crystal & symmetry & system & method & z$_{max}$ − z$_{min}$ of the non-H nuclei in the slab [Å] & d$_{min}$ (non-H atoms only) [Å] \\
\hline
4H-Ge & P63/mmc & (0001) surface, 13.2 Å film, hydrogen-capped & PBEsol & 10.58 & 2.447 \\